Calculated properties

Cl on O's site in amorphous In-Zn oxide (In:Zn = 1:3), at an O site originally bonded to Zn at 1.92 Å, Zn at 2.15 Å, In at 2.17 Å, In at 2.43 Å by HSE06 (relaxed in HSE06) (remark: a learned potential made the glass; not checked against measurements; one site in one model) => energy of reaction of ½Cl₂ with the oxygen vacancy of charge 0 to give a filled site of charge +1 (Fermi level at the bottom of the conduction band, negative if energetically favourable) -1.62 eV, energy of reaction of ½Cl₂ with the oxygen vacancy of charge +2 to give a filled site of charge +1 (Fermi level at the bottom of the conduction band, negative if energetically favourable) -1.53 eV
nitrogen substituting for oxygen in amorphous InGaZnO₄ generated with a cooling rate of 3 K/ps, oxygen position formerly bound to one gallium (1.84 Å) and two indium atoms (2.06, 2.12 Å) by r2SCAN (remark: a learned potential made the glass; not checked against measurements, and a related check on crystals missed; one site in one model) => energy of reaction of ½N₂ with the oxygen vacancy of charge 0 to give a filled site of charge -1 (Fermi level at the bottom of the conduction band, negative if energetically favourable) 0.18 eV, energy of reaction of ½N₂ with the oxygen vacancy of charge +2 to give a filled site of charge -1 (Fermi level at the bottom of the conduction band, negative if energetically favourable) 0.49 eV